Computed values

LAK on r2SCAN geometries run on amorphous InGaZnO4, O atom (bonded to 2 In, 1 Ga and 1 Zn; 2.82 Å from the defect) at interstitial H (charge -1; as a hydroxyl; nearest metals Ga at 2.3 Å, In at 2.8 Å, In at 2.9 Å, In at 3.2 Å and In at 3.3 Å) (remark: such values missed their lab check; a learned potential made the glass; it may ionize in a larger cell; metals trap two of the electrons, and in HSE06 such forms are almost never as stable as charge +1) finished: ¹⁷O NMR quadrupolar coupling parameter C_Q = 2.19 MHz